Computed values

Ga3LiMg3 (C2/m) by r2SCAN meta-GGA => net magnetic moment μ 0.0 μB per atom